DFT results

[RPBE//rev-vdW-DF2] dissociation of adsorbed Ru(acac)3 into adsorbed Ru(CH₃C(O)CHC(CH₂)O)(acac)2 and adsorbed H on Ru(101̄5), acac: acetylacetonate (remark: this method puts whole depositions too far uphill): reaction energy with each species adsorbed separately = -0.18 eV
[optB88-vdW//rev-vdW-DF2] reaction SiCl2SiCl3* → SiCl3* + SiCl2* on Si-terminated tetragonal MoSi2(112) precovered with 7.3 N per nm², 1.24 nm² cell (remark: not checked against measurements; the surface itself rearranges; the layer rearranges into a lower form than its reference; the layer has a lower arrangement that the search missed; may include a further rebuilding of the surface): reaction energy with each species adsorbed separately = -0.07 eV
[r2SCAN+rVV10//rev-vdW-DF2] the reaction chain-C6* → CCCCC* + C* on Mo(110), chain-C6: a chain of bare carbon atoms (remark: not checked against measurements): reaction energy with each species adsorbed separately = -0.07 eV
[RPBE//rev-vdW-DF2] SiH₃(a) → SiH₂(a) + H(a) on the Si-terminated (110) face of Mo₃Si (remark: not checked against measurements): reaction energy with each species adsorbed separately = 0.14 eV
[r2SCAN+rVV10//rev-vdW-DF2] reaction Ir(EtCp)* + O* → Ir* + cyclo[C(CH2CH3)(O)CHCHCHCH]* on Ir(111) (remark: this method puts whole depositions too far uphill): reaction energy with each species adsorbed separately = 1.20 eV
[ωB97M-V//r2SCAN+rVV10] fluorinated alpha-Al₂O₃(0001), 15.3 F/nm², ligand transfer F* + SiCl2(CH3)2 → Cl* + SiFCl(CH3)2, which hands Cl to a top Al atom (originally bonded to 3 O and 3 F), 1.37 nm² cell (remark: not checked against measurements; a surface atom is also pulled from its site): energy of the adsorbed product state with respect to the separated reactants = 1.34 eV
[r2SCAN+rVV10] methylated amorphous SiO2 (a model of SiOCH), with 2.8 Si-CH3 and 1.4 OH per nm², reaction O-H* + Ru(dmbd)(CO)3 → O-Ru(CO)3(dmbd·H)* (Ru(dmbd)(CO)3 = tricarbonyl(2,3-dimethylbutadiene)ruthenium) at a full inhibitor layer of (dimethylamino)trimethylsilane (bound by SiMe3(NMe2) + H* → SiC3H9* + C2H7N; 0.7 per nm²), 1.45 nm² cell (remark: not checked against measurements; one patch of a glass that a learned potential made; the slab may have a lower form): ΔE_rxn (separated reactants → adsorbed products) = 0.13 eV
[rev-vdW-DF2//r2SCAN+rVV10] bare Cu(111), reaction Hf(NMe2)4 → C8H23HfN4* + H* (by C-H scission; Hf(NMe2)4 = tetrakis(dimethylamido)hafnium) at a full inhibitor layer of (dimethylamino)dimethyl(octyl)silane (bound by SiMe2(nOct)(NMe2) → SiC12H28N* + ½ H2; 1.3 per nm²), 1.48 nm² cell (remark: not checked against measurements; the inhibitors move aside, over an unknown barrier): ΔE_rxn (separated reactants → adsorbed products) = 0.80 eV
[optB88-vdW//rev-vdW-DF2] reaction cyclo[CCCHCHCHCH]* → CHCHCHCHCC* on Si-terminated tetragonal WSi2(112) (remark: not checked against measurements; the surface itself rearranges): reaction energy with each species adsorbed separately = 0.60 eV
[rev-vdW-DF2//r2SCAN+rVV10] Si(110), with one H on each top Si atom, reaction aniline → NHPh* + H* (by N-H scission, opening one of the surface's Si-Si bonds), 1.25 nm² cell (remark: not checked against measurements): ΔE_rxn (separated reactants → adsorbed products) = -0.07 eV
[optB88-vdW//rev-vdW-DF2] reaction Rh(acac)2* + O* → Rh(acac)* + CH3C(O)2CHC(CH3)O* on Rh(111), acac: acetylacetonate (remark: this method puts whole depositions too far uphill): reaction energy with each species adsorbed separately = 1.65 eV
[rev-vdW-DF2] CH₃NC(CH₃)NCH₂* → CH₃NC(CH₃)NCH* + H* on Co(0001) (remark: not checked against measurements): reaction energy with each species adsorbed separately = -0.24 eV